Computed values

RPBE//rev-vdW-DF2 gives the surface reaction CH3CNCH2* → CH3CNCH* + H* on the Ni-terminated δ-Ni2Si(100) surface (axes b < a < c) an activation energy from the adsorbed reactant of 0.87 eV.
r²SCAN molecular dynamics gives one impact of a neutral 15 eV Ar atom on rearranged form of amorphous Si3N4 with NH2 and NH (incident along the normal, aimed at a point 0.1 Å from the middle of the widest gap between the top atoms, on a line that passes 1.87 Å from H 2.1 Å below the top and 0.54 Å from N 3.1 Å below the top, slab at 0 K, depths below the host's highest atom, negative above it) (remark: the total energy wasn't well conserved; one trajectory, not a mean; a learned potential made the glass) a kinetic energy of the target slab 63.9 fs into the simulation of 3.57 eV, a kinetic energy of the target slab 91.5 fs into the simulation of 4.33 eV, a kinetic energy of the target slab 172.5 fs into the simulation of 3.96 eV, a kinetic energy of the target slab 222 fs into the simulation of 3.52 eV, a kinetic energy of the target slab 272.6 fs into the simulation of 3.16 eV and a kinetic energy of the target slab 337.5 fs into the simulation of 2.71 eV.
r2SCAN meta-GGA predicts that Au on Si's site next to In on Si's site in diamond cubic Si (Fd-3m) (net spin 1 μB at charge +1 and 2 μB at charge 0) (remark: the spin is unsure; depends on the cell's size; such energies were too low in their lab check) has a vertical emission energy for radiative capture of an electron by the defect in charge state +1 of 0.63 eV, an E_opt (vertical), electron photoionization to the conduction band from charge 0 of 0.68 eV, an E_em^vert (h⁺ capture, initial q = 0) of 0.09 eV and a vertical photoionization energy for hole emission from charge state +1 of 0.15 eV.
HSE06-D3(BJ)//r²SCAN+rVV10 with a ωB97M-V cluster correction predicts that the reaction H(g) + Cl* → HCl(g) (abstraction by a radical) at a surface Ge atom on Cl-covered Ge(110) (1.36 nm² cell) (remark: r2SCAN+rVV10 missed its lab check on barriers; includes the strain of a crowded layer) has an activation energy from the adsorbed state of 0.20 eV and a transition state energy with respect to the isolated reactants of 0.23 eV.